Calculated properties

SevenNet-0 (machine-learned potential) gives Al2Au2Se3S [No. 1] a ΔHf of -0.56 eV/atom.

rev-vdW-DF2 gives Zr2N [No. 164] a ΔHf of -1.38 eV/atom.

DFT-r2SCAN gives PdIrSi2 [No. 26] a ΔHf of -0.67 eV/atom.

DFT-HSE06 gives MgSnAs2 [Pna21] a ΔHf of -0.40 eV/atom.

rVV10 predicts that cadmium metastannate [No. 12] has a ΔHf of -1.48 eV/atom.

DFT-PBEsol predicts that Co2CrVTa2 [No. 12] has a ΔHf of -0.22 eV/atom.

WC predicts that HgPb4SSe4 [No. 160] (remark: doubtful: it includes the strain energy of another functional's geometry) has a ΔHf of -0.26 eV/atom.

MS-PBEl predicts that NbTiSe4 [No. 164] (remark: doubtful: it includes the strain energy of another functional's geometry) has a ΔHf of -0.95 eV/atom.

WC gives Ba2Sb2O7 [No. 74] (remark: doubtful: it includes the strain energy of another functional's geometry) a ΔHf of -2.02 eV/atom.

DFT (LDA) predicts that Na3AlP2 [Ibam] has a ΔHf of -0.53 eV/atom.

PET-OMat-S (machine-learned potential) gives AuSc2Hf [No. 123] a ΔHf of -0.38 eV/atom.

AM05 gives Sr4Zn2SbAsBi2 [No. 8] (remark: doubtful: it includes the strain energy of another functional's geometry) a ΔHf of -0.79 eV/atom.

r2SCAN-L gives Al2Co2Si [No. 164] a ΔHf of -0.49 eV/atom.

N12 predicts that Ga3PtLa [No. 107] has a ΔHf of -0.89 eV/atom.

DFT-PBEsol gives GaPtRhHf [No. 119] a ΔHf of -0.92 eV/atom.

DFT-PBEsol predicts that hafnium monosulfide [No. 216] has a ΔHf of -0.81 eV/atom.

r2SCAN+D3(BJ)+SOC predicts that Ta3B2 [No. 127] has a ΔHf of -0.76 eV/atom.

MACE-MPA-0 (machine-learned potential) gives Sn8Ru3Mn [No. 89] a ΔHf of -0.14 eV/atom.

DFT-PBEsol gives ErSF [P4/nmm] (remark: not the ground state) a ΔHf of -2.86 eV/atom.

BLYP+D3(BJ) gives antiperovskite potassium auride oxide a ΔHf of -1.08 eV/atom.

TM predicts that PdRh2Si2 [No. 127] has a ΔHf of -0.82 eV/atom.

DFT-HSE06 predicts that Ga4Zn3Y [No. 123] has a ΔHf of -0.26 eV/atom.

MACE-MPA-0 (machine-learned potential) gives Au7Pd [No. 225] a ΔHf of -0.04 eV/atom.

WC predicts that CaAs3 [No. 12] (remark: doubtful: it includes the strain energy of another functional's geometry) has a ΔHf of -0.57 eV/atom.

r2SCAN-L predicts that W2Ta3 [No. 139] has a ΔHf of -0.08 eV/atom.

MS2 gives Sr4GeSe5 [No. 79] (remark: doubtful: it includes the strain energy of another functional's geometry) a ΔHf of -1.76 eV/atom.

DFT-r2SCAN predicts that GeNbSi2C3Sn [No. 8] has a ΔHf of 0.33 eV/atom.

vdW-DF2 predicts that InBAl2Sb4 [I-4] has a ΔHf of 0.00 eV/atom.

DFT-r2SCAN gives InKTe2 [No. 119] a ΔHf of -0.84 eV/atom.

PET-OMAD-S (machine-learned potential) predicts that Cs2NaIrCl6 [P-3m1] has a ΔHf of -1.46 eV/atom.

HSE06+D3(BJ) predicts that SbGaSe2Te [Cm] (remark: doubtful: it relaxed to a cell whose proportions differ from the given one's by over 8%) has a ΔHf of -0.32 eV/atom.

DFT-HSE06 predicts that MnFe5P [P4/mmm] (remark: doubtful: the cell isn't fully relaxed) has a ΔHf of -0.01 eV/atom.